Task: estimate the rev-vdW-DF2//r2SCAN+rVV10 result for the reaction Hf(NMe2)4 → Hf(NMe2)3* + NMe2* (Hf(NMe2)4 = tetrakis(dimethylamido)hafnium) at a full inhibitor layer of acetic acid (bound by AcOH + OH* → C2H3O2* + H2O; 4.1 per nm²), less one molecule per cell, on amorphous MoO<sub>3</sub> with 4.1 OH/nm² (model of the native oxide on Mo) (1.46 nm² cell) (remark: not checked against measurements; a structure isn't fully relaxed; from a constrained structure, not a true saddle; one patch of a glass that a learned potential made; the reference layer relaxed to a lower form).
Answer: shift of the transition-state energy by the inhibitor (inhibited less uninhibited surface, each at its best site) -0.05 eV

Q: What does transition-state theory on ωB97M-V//r2SCAN+rVV10 give for bis(ethylcyclopentadienyl)ruthenium adsorbed on a full inhibitor layer of octylphosphonic acid (bound by OctPO3H2 + OH* → PC8H18O3* + H2O; 4.1 per nm²) on amorphous SiO2 with 4.1 OH per nm² (1.45 nm² cell) (remark: not checked against measurements; one patch of a glass that a learned potential made; the slab has a lower form; with estimated vibrations)?
A: The log10 of the rate constant of molecular desorption in s⁻¹ (150 °C) is 10.9 and the log10 of the rate constant of molecular desorption in s⁻¹ (250 °C) is 12.4.

Q: What does transition-state theory on rev-vdW-DF2//r2SCAN+rVV10 give for HfCl4 adsorbed on a full inhibitor layer of aniline (bound by aniline → C6H6N* + ½ H2; 3.4 per nm²) on uncovered WC(0001) terminated by W (0.88 nm² cell) (remark: not checked against measurements; the layer has a lower form; with estimated vibrations)?
A: The Arrhenius activation energy of molecular desorption (250 °C) is 0.69 eV, the log10 of the rate constant of molecular desorption in s⁻¹ (150 °C) is 9.3, the log10 of the rate constant of molecular desorption in s⁻¹ (250 °C) is 10.9 and the log10 of the rate constant of molecular desorption in s⁻¹ (350 °C) is 12.0.

Task: estimate the r2SCAN+rVV10 result for the reaction Hf(NEtMe)4 → C12H31HfN4* + H* (by C-H scission; Hf(NEtMe)4 = tetrakis(ethylmethylamido)hafnium) at a full inhibitor layer of butanethiol (bound by BuSH → C4H9S* + ½ H2; 6.1 per nm²), less one molecule per cell, on bare tungsten(110) (1.48 nm² cell) (remark: not checked against measurements; the reference layer relaxed to a lower form).
Answer: reaction energy (from the separated reactants to the adsorbed products) 1.10 eV

Q: What does transition-state theory on r2SCAN+rVV10 give for the reaction [C4H9S]* + MoF6 → F* + [C4H9S]MoF5* at a full inhibitor layer of butanethiol (bound by BuSH → C4H9S* + ½ H2; 5.9 per nm²) on bare Mo(110) (1.54 nm² cell, gas at 10 Pa) (remark: not checked against measurements; each molecule is taken to wait as the bound ion; from a constrained structure, not a true saddle; the adsorbed precursor is ionized, so this holds only at about one per cell; the top may be a constrained point on the way into the layer; with estimated vibrations)?
A: The log10 of the prefactor of the reaction from the adsorbed state in s⁻¹ (400 °C) is 12.2 and the log10 of the rate constant of the reaction from the adsorbed state in s⁻¹ (400 °C) is -0.5.

Q: What does rev-vdW-DF2//r2SCAN+rVV10 give for the reaction [C5H7O2]* + Mo(CO)6 → [C5H7O2]Mo(CO)5* + CO at a full inhibitor layer of acetylacetone (enol) (bound by Hacac → C5H7O2* + ½ H2; 3.4 per nm²), less one molecule per cell, on bare TiN(100) (1.78 nm² cell) (remark: not checked against measurements; from a constrained structure, not a true saddle)?
A: The transition-state energy (relative to the separated reactants) is 2.15 eV and the activation barrier (from the adsorbed state) is 2.40 eV.

Q: What does transition-state theory on optB88-vdW//r2SCAN+rVV10 give for the reaction NiCp2 → C10H9Ni* + H* (by C-H scission; NiCp2 = bis(cyclopentadienyl)nickel) at a full inhibitor layer of aniline (bound by aniline → C6H6N* + ½ H2; 1.9 per nm²), less one molecule per cell, on bare Ru(0001) (1.57 nm² cell, gas at 10 Pa) (remark: not checked against measurements; a higher saddle may lie on the way; with estimated vibrations)?
A: The Arrhenius activation energy of the reaction from the adsorbed state (250 °C) is 0.34 eV, the log10 of the rate constant of the reaction from the adsorbed state in s⁻¹ (250 °C) is 9.9, the log10 of the reverse rate constant in s⁻¹ (250 °C) is 6.9 and the log10 of the reaction probability per collision (250 °C) is 0.0.

Task: estimate the transition-state theory on rev-vdW-DF2//r2SCAN+rVV10 result for bis(hexafluoroacetylacetonato)copper adsorbed on a full inhibitor layer of butanethiol (bound by BuSH → C4H9S* + ½ H2; 6.1 per nm²) on bare copper(111) (1.48 nm² cell, gas at 10 Pa) (remark: not checked against measurements; with estimated vibrations).
Answer: log10 of the equilibrium fractional coverage by the intact molecule, ignoring reactions (250 °C) -5.5